Computed values

Ir4CuNi3 (space group Pmm2) by BLYP (remark: doubtful: it includes the strain energy of another functional's geometry) → energy difference ΔE with respect to the Fmm2 ordered configuration 0.479 meV atom⁻¹
ordered AgGe0.5Si0.5Te2 (space group C2) by DFT-PBEsol (remark: doubtful: a label or description may not fit the structure that was computed) → energy difference ΔE with respect to the Fmm2 ordered configuration 32.95 meV atom⁻¹